Q: What does r²SCAN0 give for a neutral Li-on-Nb antisite in Li3NbO4 [Pmn21] (32-atom cell) (remark: doubtful)?
A: The computed maximum gap around the Fermi energy is 4.392 eV.

Q: What does HSE06+D3(BJ) give for Sb_Se (site 5 of 7) in ordered W0.75Mo0.25Se1.75Te0.25 [Pm, No. 6] (on 1 of 28 sublattice sites) (remark: doubtful: the cell isn't fully relaxed)?
A: The computed maximum gap around the Fermi energy is 0.831 eV and the computed E_LUMO − E_HOMO is 0.000 eV.

Q: What does DFT (r2SCAN) give for Cr_Mo (next to 3 Se and 3 Te) in a sheet of TaMoSe3Te (on 1 of 6 sublattice sites)?
A: The computed maximum gap around the Fermi energy is 0.239 eV and the computed E_LUMO − E_HOMO is 0.239 eV.

Q: What does hybrid DFT (HSE06) give for neutral V_Zn (site 2 of 2) in MgHgZnS3 [P3m1, No. 156] (48-atom supercell)?
A: The computed maximum gap around the Fermi energy is 1.693 eV, the net spin magnetization integrated over the cell is 2 μ_B and the largest atomic spin magnetic moment is 0.320 μ_B.